## MgAl$_2$O$_4$ (Cmcm), +0.5% uniaxial strain along [001]
TM results
energy relative to the unstrained structure: 0.210 meV/atom
stress along the uniaxial loading direction (positive for tension): 1.829 GPa